r2SCAN+D3(BJ) predicts that SbP5 (space group Cm, no. 8) (-3% isotropic strain within the (001) plane) has a lattice constant a of 12.74 angstrom, a b of 3.382 angstrom, a lattice constant c of 5.636 angstrom, a crystallographic density D_x of 3.912 g cm⁻³, a mean distance to the closest neighbouring atom of 2.278 angstrom and a shortest Sb nearest-neighbour distance of 2.510 angstrom. LDA predicts that TaP (space group P63/mmc, no. 194) has a ΔE_f of -0.4 eV atom⁻¹. HSE06 gives In2AlPAs2 (space group P3m1, no. 156) (P = 3 GPa) a calculated smallest valence-to-conduction band gap at the same k-point of 1.444 eV and a m_h* (harmonic average over directions) of 0.213 mₑ. SCAN+rVV10 gives Sb3AsSe3 (space group R-3m, no. 166) (remark: doubtful: it includes the strain energy of another functional's geometry) a ΔE_f of -0.2 eV atom⁻¹.